First-principles data

KTi2O2N (P63/mmc), (0001) surface; DFT-r2SCAN; surface energy: 0.48 J/m²
TaHf2Ge2(2 1 1) (P4/mbm, tetragonal); DFT-r2SCAN; surface energy: 2.00 J/m²
Rh3Ga5GeO14(0001) (R3, rhombohedral); DFT-r2SCAN (remark: may be polar); surface energy: 1.24 J/m²
SnBaSb2(2 1 1) (I4/mcm, tetragonal); r²SCAN+rVV10; surface energy: 0.56 J/m²
Be2GeSiP4(1 0 1) (I-42m, tetragonal); r²SCAN+rVV10; surface energy: 1.47 J/m²
Al2Fe6C(1 1 1) (Fm-3m, cubic); DFT-r2SCAN; surface energy: 2.01 J/m²
FeBiO3(0001) (R-3, rhombohedral); r²SCAN+U+rVV10; surface energy: 0.18 J/m²
B2S3(0 2 1) (Cm, monoclinic); r²SCAN+rVV10 (remark: may be polar); surface energy: 0.37 J/m²
Al2Ga3Zn3CdCsTe3Se9(0 1 -1) (P1, triclinic); r²SCAN+rVV10; surface energy: 0.56 J/m²
CuRh5(0 0 1) (P4/mmm, tetragonal); DFT-r2SCAN; surface energy: 2.10 J/m²
Ti2TlCsO5(0 1 0) (Cm, monoclinic); DFT-r2SCAN; surface energy: 0.46 J/m²
In3BO6(1 2 1) (Pnma, orthorhombic); DFT-r2SCAN; surface energy: 1.27 J/m²
Zn3Ca2BaTe2O12(1 1 2) (I41/acd, tetragonal); DFT-r2SCAN (remark: may be polar); surface energy: 1.20 J/m²
Li53N18H(10-10) (P3m1, trigonal); DFT-r2SCAN; surface energy: 0.64 J/m²
LiHf2N3 (C2/m), (131) surface; DFT-r2SCAN; surface energy: 1.32 J/m²
Pb2LaCl2F5 (Cmcm), (511) surface; r²SCAN+rVV10; surface energy: 0.41 J/m²
GaCuCOCl4(0 1 0) (P-1, triclinic); r²SCAN+rVV10 (remark: perhaps lowered by a distortion); surface energy: 0.10 J/m²
Rh2Pd6ZnIn7 (Fd-3m), (111) surface; r²SCAN+rVV10; surface energy: 1.46 J/m²
W2As3TeSe3 (P312), (10-12) surface; r²SCAN+rVV10 (remark: may be polar); surface energy: 0.69 J/m²
TlNi2GeO7As(0001) (R-3, rhombohedral); r²SCAN+U+rVV10; surface energy: 0.15 J/m²
SnInPdRhBa(0 0 1) (P4/nmm, tetragonal); DFT-r2SCAN; surface energy: 0.94 J/m²
W2CdRb4O6F6(01-12) (R-3m, rhombohedral); r²SCAN+rVV10; surface energy: 0.37 J/m²
LiSiB(10-13) (P63mc, hexagonal); DFT-r2SCAN (remark: may be polar); surface energy: 1.56 J/m²
LaB2C(1 2 1) (Pbam, orthorhombic); DFT-r2SCAN; surface energy: 1.25 J/m²